Computed values

Crystal & Space group & Case & Theory & Remark & Result \\
\hline
hydroxylated α-cristobalite SiO$_{2}$(101) (single silanols, 4.9 OH/nm²) & - & reaction O-SiH2(NEt2)* + H2 → O-SiH3* + HNEt2 (co-reactant's ligand exchange; following O-H* + SiH2(NEt2)2 → O-SiH2(NEt2)* + HNEt2; the grafted Si is bonded to one O of the surface), simulation cell of area 1.63 nm² & HSE06-D3(BJ)//r2SCAN+rVV10 & r2SCAN+rVV10 missed its lab check on barriers; a lower path may exist & activation barrier (from the adsorbed state) 1.80 eV; transition-state energy (relative to the separated reactants) 1.73 eV; reverse barrier (from the adsorbed products) 1.46 eV; overall barrier (largest rise from any state to a later one, desorption included) 1.80 eV \\
HZO & Pc, #7 & Ta substitutional on Hf, polar orthorhombic phase, Hf and Zr in alternate (001) planes, charge 0, spin 1/2, about C1 symmetry, nucleus: Zr with 7 O at 2.04 to 2.26 Å, 3.46 Å from the atom with the most spin & r2SCAN on HSE06 geometries & not checked against measurements & quadrupole coupling eQVzz/h of ⁹¹Zr 18.6 MHz \\
SiH3N(CH3)2 adsorbed on Ru/Si-terminated CsCl-type RuSi(110) precovered with 6.2 CO per nm² & - & 0.97 nm² cell & optB88-vdW//rev-vdW-DF2 & the same calculation in rev-vdW-DF2 missed its lab check on clean surfaces; the surface itself rearranges; an adsorbed state may be short-lived; it may split as it lands & change in adsorption energy from the clean surface (positive if weaker) 0.56 eV \\
regular arsenic-arsenic bond near the interface of Al$_{2}$O$_{3}$ with the arsenic-terminated (001) face of GaAs & - & 1.5 Å into the GaAs from interface 2, the lower As-terminated (001) face of GaAs against Al2O3, at a site bonded to 1 Al + 1 As + 2 Ga, Fermi level at the VBM of GaAs & r2SCAN meta-GGA & one site in one model; a charge may be bound only by the small cell; not checked against measurements & formation energy from the neutral site as built (charge -1) 0.97 eV \\